HSE06 on r2SCAN+rVV10 geometries predicts that zinc blende AlN with Ca on 25% of the cation sites and Hf on 25% of the cation sites (stress-free, one quasi-random Al24Ca12Hf12N48 cell) (remark: not checked against measurements) has a relative energy with respect to the wurtzite phase of 145.0 meV per formula unit.

PBEsol predicts that zincblende AlN with 20.8% B cation substitution (zero pressure, one Al$_{38}$B$_{10}$N$_{48}$ SQS) (remark: not checked against measurements) has a relative energy with respect to the wurtzite phase of 49.2 meV per formula unit.

LDA gives layered hexagonal Al$_{0.67}$Sc$_{0.33}$N, held flat, with Si substituted on 12.5% of cation sites and 4.17% of cation sites left vacant for charge compensation (zero pressure, one Al$_{24}$Sc$_{16}$Si$_{6}$N$_{48}$ SQS) (remark: not checked against measurements) a relative energy with respect to the wurtzite phase of 77.5 meV per formula unit.

r2SCAN gives layered hexagonal phase of GaN with a gadolinium cation fraction of 16.7%, constrained to stay flat (zero pressure, one Ga$_{40}$Gd$_{8}$N$_{48}$ SQS) (remark: not checked against measurements) a relative energy with respect to the wurtzite phase of 380.6 meV per formula unit.